When neutral antisite zirconium on the silicon sublattice (14-fold site) in ordered Zr$_{0.5}$Ti$_{0.5}$Ge$_{0.5}$Si$_{1.5}$ (C222$_1$) (simulation box of 36 atoms) is calculated with r2SCAN+SOC, the density of states within about 0.4 eV of the Fermi energy is 0.393 states/eV per atom.

We ran MACE-MPA-0 (machine-learned potential) on a silicon dopant on a nitrogen site in GaInNSb (Pmn2$_1$) (substitution level 1/8) and found that its energy of substitution is -0.09 eV.

We ran PBEsol on a silicon dopant on a titanium site in Ni$_4$Ti$_3$ (R$\bar{3}$) (substitution level 1/12) and found that its density of states within about 0.4 eV of the Fermi energy is 0.842 states/eV per atom.

We ran PBEsol on Co$_2$LiO$_4$ spinel and found that its density of states within about 0.4 eV of the Fermi energy is 0.763 states/eV per atom, its spin polarization near E$_F$ is -56.09 % and its maximum atom-resolved spin moment is 0.403 μB.

When a strontium dopant on a calcium site in CaCuIn$_2$ (Cmcm) (substitution level 1/8) is calculated with AM05 (remark: doubtful: it includes the strain energy of another functional's geometry), the energy of substitution is 0.11 eV.

When CoPd$_2$ (Immm) is calculated with r²SCAN, the calculated band gap E$_g$ is 0.00 eV.

When AuBaGa$_2$Mg (Imm2) is calculated with LDA (remark: doubtful: it includes the strain energy of another functional's geometry), the formation energy from the elements is -0.54 eV/atom.

We ran HISS on a lanthanum dopant on a barium site in cubic BaMoO$_3$ (substitution level 1/8) and found that its density of states within about 0.4 eV of the Fermi energy is 0.312 states/eV per atom.

We ran r²SCAN on a neutral Al-on-Hf antisite (12-fold site) in Hf6MoAl (C2/m) (32-atom cell, from the pure elements) and found that its ΔE$_f$ is -0.54 eV.

We ran HSE06 on a cadmium dopant on a titanium site in L12 titanium trialuminide (Pm$\bar{3}$m) (doped with 25% cadmium) and found that its density of states within about 0.4 eV of the Fermi energy is 0.358 states/eV per atom.

We ran HSEsol on B$_6$ScV$_2$ (P6/mmm) and found that its calculated band gap E$_g$ is 0.00 eV.

We ran HSE06 on a neutral F vacancy (site 3 of 6) in NiV2F12 (P-1) (45-atom cell) (remark: doubtful) and found that its calculated largest spacing between adjacent energy levels near the Fermi level is 2.197 eV.